Calculated properties

| Crystal | System | Functional | Remark | ΔγGB (specific resistance change from the clean GB) [fΩ m²] | Specific resistance [fΩ m²] | ⟨R⟩, average electron reflection probability [%] | Landauer conductance per unit area [×10¹⁵ S/m²] |
|---|---|---|---|---|---|---|---|
| S at the interface of a Σ13 (431)[-111] symmetric tilt bicrystal of fcc Cu | substituting for Cu, 3.07 solute atoms per nm² | LAK + Landauer transport | the same calculation in r2SCAN missed its lab check on pure metals' clean boundaries; may not be converged | 0.444 | 0.590 | 40.5 | 0.6861 |
| Ru-doped Σ13 (510)[001] symmetric tilt grain boundary of bcc Mo | substituting for Mo, 1.32 solute atoms per nm² | PBEsol + Landauer transport | the same calculation in r2SCAN missed its lab check on pure metals' clean boundaries; may not be converged | 0.003 | 0.564 | 41.8 | 0.7408 |
| Mn at the (10-13)[1-210] symmetric tilt grain boundary in hcp Ru | substituting for Ru, 2.25 solute atoms per nm² | PBEsol + Landauer transport | the same calculation in r2SCAN missed its lab check on pure metals' clean boundaries; the functionals differ widely on the added resistance; what a magnetic solute adds depends strongly on the functional; may not be converged | 0.039 | 0.359 | 38.6 | 1.073 |
| Σ3 (111) symmetric tilt grain boundary about the [1-10] axis in CsCl-type NiAl, with Mn substituting for Ni | 1.76 solute atoms per nm² | r2SCAN + Landauer transport | this method missed its lab check on pure metals' clean boundaries; what a magnetic solute adds depends strongly on the functional; may not be converged | 0.167 | 0.866 | 48.3 | 0.5581 |